{"formula": "α-quartz SiO2", "sg": "P3221", "case": "Al on Si's site next to Sn on Si's site, charge 0, spin 1/2, about C1 symmetry, nucleus: Si with 4 O at 1.60 to 1.62 Å, 4.62 Å from the atom with the most spin", "xc": "PBEsol on HSE06 geometries", "remark": "HSE06, which gave the structure, may spread the hole too far; the isotropic part lacks core polarization", "isotropic ²⁹Si hyperfine coupling a [MHz]": 0.73, "axial ²⁹Si hyperfine coupling b (A∥ = a + 2b) [MHz]": -0.09}
{"formula": "4H-SiC", "case": "nearest-neighbor Ga_Si–O_i pair, 4H polytype, charge 0, spin 1/2, on the quasi-cubic site of Si, about Cs symmetry, nucleus: Si with 4 C at 1.86 to 1.89 Å, 4.46 Å from the atom with the most spin, mean of 2 alike", "xc": "r²SCAN on HSE06 geometries", "remark": "the isotropic part lacks core polarization", "isotropic ²⁹Si hyperfine coupling a [MHz]": -13.6, "axial ²⁹Si hyperfine coupling b (A∥ = a + 2b) [MHz]": -1.58}
{"formula": "zircon-type ZrSiO4", "case": "nearest-neighbor Al_Si–F_O pair, charge -1, spin 1/2, about Cs symmetry, nucleus: Si with 4 O at 1.61 to 1.63 Å, 3.67 Å from the atom with the most spin, mean of 2 alike", "xc": "PBEsol on HSE06 geometries", "remark": "the isotropic part lacks core polarization", "isotropic ²⁹Si hyperfine coupling a [MHz]": -0.53, "axial ²⁹Si hyperfine coupling b (A∥ = a + 2b) [MHz]": -0.70}
{"formula": "diamond cubic Si", "sg": "Fd-3m", "case": "nearest-neighbor In_Si–Pt_Si pair, charge 0, spin 1/2, about Cs symmetry, nucleus: Si with 1 Pt at 2.34 Å and 3 Si at 2.34 to 2.35 Å, with the most spin", "xc": "r²SCAN on HSE06 geometries", "remark": "the isotropic part lacks core polarization", "isotropic ²⁹Si hyperfine coupling a [MHz]": -68.9, "axial ²⁹Si hyperfine coupling b (A∥ = a + 2b) [MHz]": -24.3}
{"formula": "zinc blende Si0.5Ge0.5", "case": "W_i defect, an ordered alloy, charge +1, spin 1/2, about C3v symmetry, nucleus: Si with 4 Ge at 2.39 to 2.40 Å, 4.62 Å from the atom with the most spin, mean of 3 alike", "xc": "r²SCAN on HSE06 geometries", "remark": "sensitive to the k-mesh; the isotropic part lacks core polarization", "isotropic ²⁹Si hyperfine coupling a [MHz]": -5.51, "axial ²⁹Si hyperfine coupling b (A∥ = a + 2b) [MHz]": -0.39}